First-principles data

Within r2SCAN, the (101) surface of BaCaSn [Pnma] is found to have an ionization potential of 2.56 eV.